MACE-MPA-0 (machine-learned potential) predicts that a neutral zirconium-on-tungsten antisite defect (ZrW) in ZrWSi [P31m] (27-atom supercell, referenced to the pure elements) has a formation energy of -0.09 eV.

SevenNet-l3i5 (machine-learned potential) gives In2PSb [R3m] a bulk modulus of 43 GPa.

PBE predicts that Tl3GaAl4 [R-3m] (remark: doubtful: it includes the strain energy of another functional's geometry) has a formation energy of 0.29 eV per atom.

WC gives A15 triniobium germanide [Pm-3n] (remark: doubtful) a density of states within about 0.4 eV of the Fermi level of 1.034 states/eV per atom.

PBEsol gives a (100) slab of KCu3S2 [C2/m] (6.6 Å thick film) a work function of 3.36 eV.

PBEsol gives a neutral lattice vacancy (VAg) (site 2 of 2) in 4H-metallic silver [P63/mmc] (supercell of 36 atoms) (remark: doubtful) a density of states within about 0.4 eV of the Fermi level of 0.292 states/eV per atom.

PBEsol predicts that a (100) slab of WMoN2 [Imm2] (5.7 Å thick film) has a work function of 4.51 eV.

PET-OMat-S (machine-learned potential) gives a (111) slab of Mg3Lu [Pm-3m] (13.0 Å thick film) a surface energy of 0.78 J/m².

PBEsol gives a (111) slab of body-centered cubic elemental tantalum (6.6 Å thick film) a mean distance to the nearest neighbour of 2.676 Å, a distance between the film's outermost nuclei of 5.059 Å and a shortest distance between two atoms of 2.529 Å.

LDA predicts that a 2D sheet of Na2H6SnO6 [R-3] (2-layer stack) has an ionization potential of 5.99 eV.

optB88-vdW predicts that Mg2Sc [P63/mmc] has a density of states within about 0.4 eV of the Fermi level of 1.066 states/eV per atom.

r2SCAN predicts that Zr6NiTe2 [P-62m] has a density of states within about 0.4 eV of the Fermi level of 0.631 states/eV per atom.